Computed values

compound  space group  system  method  remark  electron affinity [eV]  experimental value
ferruccite (NaBF$_{4}$)  #63  (100) facet, top layer F, then NaBF$_{2}$, from the bulk band edges  HSE06  -  0.82  -
gadolinium aluminum oxide GdAlO$_{3}$  #74  (121) facet, top layer 2 O, then O, from the bulk band edges  r2SCAN  -  2.55  -
BeGeAsP  #9  (001) facet, top layer half a plane of AsP, then BeGe, from the bulk band edges  r2SCAN  -  4.48  -
copper magnesium oxide Cu$_{2}$MgO$_{4}$  #88  (211) facet, top layer O, then O and MgO, from the bulk band edges  r2SCAN  -  6.02  -
Cu$_{2}$MgSiSe$_{4}$  #121  (105) facet, top layer Se, then Cu, Si, Se and Se, from the bulk band edges  HSE06  -  3.66  -
intermetallic Sr$_{2}$Sn  #62  (001) facet, top layer Sr, then Sn, from the bulk band edges  r2SCAN  -  2.02  -
Li2SeO4·H2O  P21  (20-1) surface, ending in 2 H (out of O2H2) over O (out of O2H2), O, LiO, LiSe, H2O (out of O2H2), 2 O, 2 O (out of O2H2) and LiSe, from the bulk band edges  r2SCAN  -  2.52  -
cesium vanadium fluoride CsVF$_{4}$  #13  (010) facet, top layer Cs, then Cs and 4 F, from the bulk band edges  r²SCAN+U  -  1.72  -
La$_{3}$BO$_{3}$N$_{2}$  #62  (001) facet, top layer La, then O, from the bulk band edges  r2SCAN  -  1.41  -
SrV(AsO$_{4}$)$_{2}$  #12  (101) facet, top layer O, then O and 2 O, from the bulk band edges  r²SCAN+U  -  5.60  -
lacunar spinel AlMo$_{4}$S$_{8}$  #216  (100) facet, top layer 4 S, then 2 Mo, from the bulk band edges  HSE06  -  4.69  -
cubic BaTiO3  Pm-3m  (100) surface, ending in TiO2 over BaO, from the bulk band edges  HSE06  -  4.47  BaTiO3 (P4mm): electron affinity 3.82 eV
titanium platinum aluminum antimonide Ti$_{2}$Pt$_{2}$AlSb  #122  (001) facet, top layer Ti$_{2}$AlSb, then 2 Pt, from the bulk band edges  r2SCAN  -  3.57  -
Ba3BPS7  Pnma  (001) surface, ending in 2 S over P, from the bulk band edges  r²SCAN+rVV10  -  3.28  -
apatite-type Sr$_{5}$(AsO$_{4}$)$_{3}$F  -  (10$\bar{1}$1) facet, top layer half a plane of O, then Sr, O, half a plane of O and SrAsO, from the bulk band edges  r2SCAN  -  1.32  -
strontium chromium molybdenum oxide Sr$_{3}$Cr$_{2}$MoO$_{9}$  #164  (10$\bar{1}$1) facet, top layer CrO$_{2}$, then SrO and MoO$_{2}$, from the bulk band edges  r²SCAN+U  -  3.47  -
Na2Nb2(P2O7)3  P63/m  (0001) surface, ending in half a plane of Na over Nb, from the bulk band edges  r2SCAN  -  3.84  -
GeB$_{3}$  #74  (011) facet, top layer 2 B, then GeB$_{3}$, from the bulk band edges  HSE06  -  4.09  -
CuMnSbO$_{6}$  #102  (110) facet, top layer 3 O, then Cu$_{2}$Mn$_{2}$Sb$_{2}$O$_{6}$, from the bulk band edges  r²SCAN+U  -  6.77  -
CaAl2Si2-type BaMg$_{2}$As$_{2}$  -  (0001) facet, top layer half a plane of Ba, then As, from the bulk band edges  r²SCAN+rVV10  The ionisation energy lies outside the usual range, so it may be wrong  0.23  -
silver beryllium tin sulfide Ag$_{2}$BeSnS$_{4}$  #82  (100) facet, top layer S, then S, from the bulk band edges  r2SCAN  -  5.36  -
barium gallium nitride Ba$_{3}$Ga$_{2}$N$_{4}$  #52  (111) facet, top layer Ba, then Ga and N, from the bulk band edges  r2SCAN  -  0.11  -
GeTe$_{2}$  #122  (001) facet, top layer Ge, then 2 Te, from the bulk band edges  HSE06  -  4.68  -
rubidium terbium sulfide RbTbS$_{2}$  #166  (10$\bar{1}$1) facet, top layer half a plane of Rb, then S, from the bulk band edges  r²SCAN+rVV10  4f levels left out  1.98  -